First-principles data

r2SCAN+rVV10 predicts that the band of the antisymmetric N-H stretch of NH2 bonded to Si (2 modes per cell) at the reacting site after the step N-H* + HfCl4 → N-HfCl3* + HCl on (101) facet of SiO2 (α-cristobalite) terminated by NH2 at an areal density of 4.9 nm⁻² (lateral cell size 1.6 nm²) (remark: such values missed their lab check in r2SCAN+rVV10; one of several forms of this termination; the product may have lower forms) has a ν̃_harm of the band's lowest-wavenumber component of 3558 cm^-1 and an ω_harm (highest mode of the band) of 3567 cm^-1.
r2SCAN+rVV10 predicts that the band of the bend of NH bonded to three Ga (2 modes per cell) at the reacting site after the step N-H* + SiMe3(NMe2) → N-SiMe3* + HNMe2 on GaN(10-10) with 1 ML NH2 atop surface Ga and 1 ML H atop surface N (one per site) (lateral cell size 1.0 nm²) (remark: the product may have lower forms) has a ν̃_harm of the band's lowest-wavenumber component of 950 cm^-1 and an ω_harm (highest mode of the band) of 973 cm^-1.
r2SCAN+rVV10 gives the band of the bend of OH bonded to two Hf (the higher in wavenumber of 2 such; 3 modes per cell) at the reacting site before the step O-H* + TiCl4 → O-TiCl3* + HCl on hydroxyl-terminated monoclinic HfO2(-111) with 2.3 terminal and 2.3 bridged OH per nm² (lateral cell size 1.3 nm²) (remark: such values missed their lab check in r2SCAN+rVV10) a ν̃_harm of the band's lowest-wavenumber component of 1080 cm^-1 and an ω_harm (highest mode of the band) of 1089 cm^-1.
r2SCAN+rVV10 predicts that the band of the rock of CH3 bonded to Al (the lower in wavenumber of 2 such; 2 modes per cell) at the reacting site before the step O-H* + O-AlMe2* → (O)2AlMe* + CH4 (earlier: AlMe3 monomer binds at O-H and loses Me as CH4) on amorphous InGaZnO4 with 6.9 OH per nm² (1.2 nm² cell) (remark: such values missed their lab check in r2SCAN+rVV10; one small patch, and a learned potential made the glass; noisy force constants) has a ν̃_harm of the band's lowest-wavenumber component of 579 cm^-1, an ω_harm (highest mode of the band) of 608 cm^-1, a harmonic frequency ω seen with the IR field perpendicular to the surface plane of 607 cm^-1 and an IR frequency in the harmonic approximation, with the E-field along the surface of 598 cm^-1.